DFT results

compound & case & functional & remark & log10 of the reaction probability per collision from the gas (300 °C, if the layer doesn't block it) \\
\hline
reaction Al(CH3)2Cl* → Al(CH3)Cl* + CH3* on Al-terminated γ-TiAl(110) precovered with 8.8 Cl per nm² & A = 1.37 nm² & harmonic transition-state theory on RPBE//rev-vdW-DF2 & the layer has a lower arrangement that the search missed; the barrier may be far too high, as the path may not begin at the reactant's lowest pose; the saddle has no imaginary mode on a rigid slab; the surface itself rearranges; counts from the reactant's rearranged layer; the top may be too high, as its layer is in a higher form than the reactant's; the search may have missed a lower arrangement of the layer; may include a further rebuilding of the surface; the layer is metastable; the saddle is mainly another motion than the bond's breaking; may be too fast, as any rise to the separated fragments isn't counted & -39.1 \\
HCOOH(ads) → CHOH(ads) + O(ads) on Ir(211) at a CH2CHCH2 precoverage of 1.8 nm⁻² & A = 1.09 nm² & harmonic transition-state theory on rev-vdW-DF2 & this method missed its lab check on clean surfaces' barriers; any barrier to entering the layer is left out & -1.6 \\